Simulation summary

interstitial H in the HfO2/Si(001) interface region, 0.1 Å into the amorphous HfO2 from interface 2, the lower (001) face of Si against HfO2, bonded to 1 O at charge +1, bonded to 1 H at charge -1 by TASK (remark: one site in one model; a metastable level in HSE06; its rebonding leaves an atom further out short of a bond; the defect moves or rebonds away from this site; its depth differs with its charge; the same calculation in HSE06 missed its lab check) → thermodynamic transition level ε(0/-1) relative to the Si valence band maximum 0.14 eV
one NH3 molecule on free-standing monolayer h-BN with a pyrene-shaped 16-atom pore (four fused rings) whose 10 edge atoms are each terminated by one H, inequivalent top and bottom sides of the relaxed defect, top assigned to one of them by convention by HSE06-D3(BJ) on r2SCAN+rVV10 geometries (remark: r2SCAN+rVV10 missed its lab check on the few such cases measured; partly strain, at r2SCAN+rVV10's lattice constant; only a gas that has settled in a well meets a barrier) → relative energy of the membrane-crossing TS (free gas + sheet = 0) -0.28 eV
CH2CHCHCH/Ir(100) by optB88-vdW//rev-vdW-DF2 (remark: the same calculation in rev-vdW-DF2 missed its lab check) → ΔEf [CH4(g)/H2(g) reference] 2.16 eV
amorphous GeSe, reaction Ge-Se + H2 → Ge-H + H-Se of one molecule with one Ge-Se bond, at one 2.4 Å bond picked for a low product, with the attacked Ge bonded to 4 Se, and the leaving Se to 2 Ge at an angle of 94° to the bond by r2SCAN+rVV10 (remark: barely checked against measurements; a learned potential made the glass; probably about 0.2 eV too low, to judge by coupled cluster on molecules) → transition state energy ETS (referenced to the free gas and pristine glass) 1.77 eV, activation barrier ΔE‡ referenced to the molecule's most stable precursor state at the bond 1.59 eV
an O vacancy near the interface of Hf0.5Zr0.5O2/SiO2 on Si(001), 2.2 Å into the amorphous SiO2 from interface 4, the lower (001) face of Si against SiO2, at a site bonded to 2 Si by HSE (remark: one site in one model) → total spin magnetic moment (q = 0) 0.00 Bohr magnetons, shortest Si-Si distance across the vacancy in charge state 0 2.39 Å
inward hopping of H atoms at the stepped (211) facet of Rh, H coverage 1.4 × 10¹⁴ cm⁻², on-surface → subsurface (to 2.15 Å depth), lowest-energy site for each by RPBE on rescaled rev-vdW-DF2 geometries (remark: the same calculation in rev-vdW-DF2 missed its lab check) → overall barrier height excluding zero-point energy 0.81 eV
wet-chemical step in which aqueous OH⁻ breaks the Si-Cl bond on post-halogen-etch silicon (modeled as the cluster Si(SiH3)3-Cl), no further explicit waters, etchant at 1 mol/L, direct path with no adduct by ωB97M-V/SMD//B3LYP-D4 (remark: this method missed its lab check; rough, as its top isn't a saddle; with so few waters the barrier may be far off) → Gibbs free energy barrier at 25 °C (largest rise from the reactants or any preceding minimum) 20.2 kJ/mol, decadic logarithm of the Eyring–Polanyi rate per bond in s⁻¹ at 25 °C with etchant at 1 mol dm⁻³ 9.3, per-bond log_10(k_TST/L mol⁻¹ s⁻¹) at 25 °C in the dilute limit 9.3
gaseous Ta(tBu)Cl4, name: (tert-butyl)tetrachlorotantalum by G0W0@ωB97X-D3(BJ)//ωB97X-D3(BJ) (remark: not checked against measurements) → binding energy of occupied level 1, counted from the highest, with levels of like energy grouped 10.3 eV, binding energy of occupied level 2, counted from the highest, with levels of like energy grouped 10.8 eV, binding energy of occupied level 3, counted from the highest, with levels of like energy grouped 11.4 eV, binding energy of occupied level 4, counted from the highest, with levels of like energy grouped 12.1 eV, binding energy of occupied level 5, counted from the highest, with levels of like energy grouped 12.5 eV, binding energy of occupied level 6, counted from the highest, with levels of like energy grouped 12.6 eV
α-cristobalite SiO2(101) with 4.9 single silanols per nm², band of the bend of OH bonded to Si (mixed with the Si-O stretch of OH bonded to Si; motion of the slab's own bonds; the 2nd highest in wavenumber of 3 such; one mode per cell) at the reacting site before the step Hf-O-H* + HfCl4 → Hf-O-HfCl3* + HCl (earlier: HfCl4 binds at O-H and loses Cl as HCl, then H2O replaces the grafted group's Cl with OH, releasing HCl (three times)), 1.6 nm² cell by GGA-PBEsol (remark: not checked against measurements; rough, from few k-points) → IIR per cell (in-plane, x + y) 88 km/mol
Sb substituting for Si at the coincidence interface of tetragonal MoSi2(110) with N-terminated WC-type TaN(0001), optimal segregation site, A = 0.71 nm² per solute, coincidence lattice of 4:9 surface meshes, azimuthal rotation 0.1°, TaN strained by 2.8% and 2.5% by r²SCAN (remark: an idealized interface, with no sites tried inside the TaN) → d_min(Sb-N) at the Sb solute 2.24 Å, d_min(Sb-Si) at the Sb solute 2.78 Å, d_min(Sb-Mo) at the Sb solute 2.80 Å, QTAIM charge of the Sb solute 0.46 e, Voronoi volume of the Sb solute 18.6 Å3
HfO2 (hafnium(IV) oxide), recoiling O atom, baddeleyite-type monoclinic cell, a < b < c, β = 99°, recoil atom bonded to 3 Hf, 192-atom supercell at 0 K, PKA direction [0.56 1 0.7], 55° off the direction to a bonded neighbour, impact parameter 0.8 Å to the O atom 2.7 Å ahead, single trajectory, PKA energy 35.7 eV by RPBE on r2SCAN geometries (remark: not checked against measurements) → stored energy E_stored of the displacement damage after structural relaxation 4.81 eV
AlN (aluminium nitride), H-Ga pair (H(i)–Ga(Al)), charge -1, Cs symmetry, local vibrational mode: the 2nd highest of 3 by r²SCAN → fraction of the mode's kinetic energy localized on the defect's H atom 0.97, polar angle θ of the displacement relative to c (defect H) 90 °
InGaZnO4 quenched into the amorphous state at 3 K ps⁻¹, O atom (bonded to 2 In, 1 Ga and 1 Zn at 1.88 to 2.25 Å), no defects, quench #6 by LAK on r2SCAN geometries (remark: such values missed their lab check; a learned potential made the glass) → ¹⁷O quadrupole coupling C_Q (eQV_zz/h) -2.34 MHz
4H-carborundum, Be on the C site (Be(C)), 4H polytype, charge +1, spin 3/2, on the quasi-cubic site of C, about C3v symmetry, nucleus: Si with 3 C at 1.87 Å and 1 Be at 2.10 Å, 2.1 Å from the atom with the most spin, mean of 3 alike by r2SCAN on HSE06 geometries (remark: this charge is never the stable one; the isotropic part lacks core polarization) → A_iso(²⁹Si) -33.5 MHz, anisotropic HF interaction constant b for ²⁹Si (defined by A∥ = a + 2b) -11.8 MHz
(110)-oriented silicon with hydrogen surface termination outside the reaction site, band of the Si-H stretch of SiH bonded to three Si (4 modes per cell) beside the reacting site before the step SnCl4(g) → SnCl3* + Cl* (at two bonded surface atoms (bare Si and bare Si)), 1.3 nm² surface cell by r2SCAN+rVV10 (remark: not checked against measurements) → IR intensity per cell with the field normal to the surface 39 km/mol
γ-InSe (R3m) doped with As on 2% of the Se sites (3.4×10²⁰ cm⁻³), bulk layered, fixed cell of the undoped crystal (r2SCAN+rVV10), periodic neutral dopants, lower-half site (along z) with 3 In nearest neighbors, 3m site, SOC excluded by TASK on r2SCAN+rVV10 geometries (remark: the same calculation in HSE06 missed its lab check; another form is close in energy, and other methods may prefer it) → calculated change in the gap between the host-like VBM and CBM on doping -0.070 eV
amorphous indium zinc oxide with an atomic In:Zn ratio of 5:1, O atom (of a hydroxyl; neighbours Zn at 1.98 Å (which has 4 O), Zn at 2.12 Å (5 O), In at 2.21 Å (6 O); H at 1.026 Å; 1.03 Å from the defect) at interstitial H (charge +1; as a hydroxyl; nearest metals Zn at 2.5 Å, Zn at 2.5 Å, In at 2.7 Å, In at 2.7 Å and In at 2.8 Å) by LAK with a full core hole on r2SCAN geometries (remark: such values missed their lab check; a learned potential made the glass) → ΔE_onset (O K-edge XAS, relative to the same atom without the defect) 2.23 eV, shift in the center of gravity of the O K-edge absorption relative to the same atom without the defect 1.45 eV
N at the grain boundary of a Σ7 (321)[-111] symmetric tilt bicrystal of bcc W, solute in interstitial positions, 5.32 per nm² of boundary area by PBEsol + Landauer transport (remark: the same calculation in r2SCAN missed its lab check on pure metals' clean boundaries; may not be converged) → solute-induced increase in specific grain boundary resistance 0.4 fΩ m², area-normalized resistance 1.50 fΩ m², average reflection probability R 57.8 %, area-normalized Landauer conductance 0.3851 ×10¹⁵ S/m²
Nb-site vacancy on the Si-terminated (10-12) surface of C40 NbSi2, without reconstruction, thermodynamically most stable termination by RPBE (remark: the same calculation in r2SCAN missed its lab check on pure metals' adatoms; a lower path may exist; may depend on the cell's size; uses lower magnetic states in which it wasn't relaxed; this ideal face wouldn't be stable in equilibrium) → hopping barrier along [010] 3.32 eV, total activation energy of diffusion (E_form + E_mig) in the [010] direction, stoichiometric crystal at 300 °C 4.41 eV, migration energy barrier transverse to [010] 3.31 eV, activation energy for diffusion perpendicular to [010] (formation + migration), stoichiometric crystal at 300 °C 4.41 eV
α-quartz germanium(IV) oxide, vacancy-vacancy pair (Vac(O)–Vac(Ge)), charge +1, spin 1/2, about C1 symmetry, nucleus: O with 1 Ge at 1.77 Å, with the most spin by PBEsol on HSE06 geometries → ¹⁷O Fermi contact term -16.2 MHz, ¹⁷O dipolar hyperfine coupling T (A∥ = a_iso + 2T) -116 MHz, CQ(¹⁷O) -11.6 MHz, integrated spin magnetization in the atom's Voronoi volume 0.814 electrons
gas-phase ligand-exchange TS for BH2CH3 + SiH4 → BH3 + SiH3CH3, reaction path with 2S+1 = 1 by ωB97X-D3(BJ) → r(Si–C) for the bond being formed 2.02 Å, Mayer bond order of the forming Si-C bond 0.68
corundum (aluminum(III) oxide), Zn-Si pair (Zn(Al)–Si(Al)), spin-1/2 center with charge +1 and roughly C1 symmetry by HSE → sum of Al atomic spin populations -0.01 electrons, sum of O atomic spin populations 0.88 electrons, sum of Si atomic spin populations 0.00 electrons, sum of Zn atomic spin populations 0.14 electrons
PdSi (palladium monosilicide) (Pnma, No. 62), MnP-type phase, cell edges b < a < c, stretched along [001] with zero transverse and shear stresses by r²SCAN → smallest palladium–silicon separation at maximum stress between atoms that were neighbours at zero strain 2.48 Å, maximum Pd–Si bond length at peak stress (bonds as defined in the unstrained crystal) 2.76 Å, min. Pd-Pd distance at max. stress (neighbors defined at zero strain) 2.88 Å, length of the longest original Pd–Pd bond at the stress maximum 3.08 Å, min. Si-Si distance at max. stress (neighbors defined at zero strain) 2.6 Å, length of the longest original Si–Si bond at the stress maximum 2.60 Å
amorphous SiOCN with 11 at.% H (Si40O40N18C10H14 model), reaction Si-N + CH3OH → Si-OCH3 + H-N of one molecule with one Si-N bond, single site selected for low ETS, d(Si–N) = 1.74 Å, attacked Si bonded to 1 O + 3 N, leaving N to 3 Si, ∠Si–N–Si = 110° and 115° from this bond by r2SCAN+rVV10 (remark: this method missed its lab check on reaction energies; the glass is a bond-switching model; the attacked bond doesn't fully break) → reaction free energy ΔG (T = 25 °C, p = 1 bar for each gas) 0.35 eV, reaction free energy ΔG (T = 400 °C, p = 1 bar for each gas) 1.03 eV, reaction free energy ΔG (T = 900 °C, p = 1 bar for each gas) 1.88 eV